Computed values

formula  space group  case  method  result
rock-salt CaTe (110) surface  -  15.6 Å film  LDA  calculated minimum direct band gap 1.305 eV
PdPt₅Ga₂  I4/mmm  -  vdW-DF-C09  N(E) within ~0.4 eV of EF 0.664 states/eV per atom